First-principles data

- Hf(NH3)I4 on the Hf/N-terminated (100) surface of HfN: rev-vdW-DF2 nearest surface N distance from adsorbate Hf 2.27 angstrom, nearest-neighbor distance from adsorbate Hf to surface Hf 3.25 angstrom, nearest surface Hf distance from adsorbate I 2.94 angstrom, d(Hf–I) in the adsorbate 2.92 angstrom, d(Hf–N) in the adsorbate 2.43 angstrom, d(N–H) in the adsorbate 1.02 angstrom